MACE-MPA-0 (machine-learned potential) gives Ca₂Ni₃CuGaSi in P3m1 a formation energy of -0.41 eV/atom.

vdW-DF-C09 predicts that IrAg2CuAl4 in P3m1 (remark: doubtful: it includes the strain energy of another functional's geometry) has a formation energy of -0.29 eV/atom.

r2SCAN predicts that CuOF in Pna2₁ (remark: doubtful: it includes the strain energy of another functional's geometry) has a formation energy of -0.93 eV/atom.

MS-PBEl gives CrMoSi₂C₄ in P3m1 (remark: doubtful: it includes the strain energy of another functional's geometry) a formation energy of 0.22 eV/atom.

HSE06 predicts that Sr₂CoZnO₂S₂ in P3m1 has a formation energy of -1.96 eV/atom.

r2SCAN-L gives Ti₃NbCo₂ in P4/mmm a formation energy of -0.22 eV/atom.

r2SCAN+D3(BJ) gives NaNCO in R3̄ a formation energy of -0.27 eV/atom.

SevenNet-0 (machine-learned potential) predicts that Cu2HPSe4 in P1 has a formation energy of -0.11 eV/atom.

LDA gives YSO in P1 (remark: doubtful: it includes the strain energy of another functional's geometry) a formation energy of -2.71 eV/atom.

PBEsol predicts that MgCd3S3Se in Fmm2 has a formation energy of -0.73 eV/atom.

rSCAN gives TaMoCo₄ in P3̄m1 (remark: doubtful: it includes the strain energy of another functional's geometry) a formation energy of -0.03 eV/atom.

r2SCAN predicts that MnPt in P4/mmm has a formation energy of -0.74 eV/atom.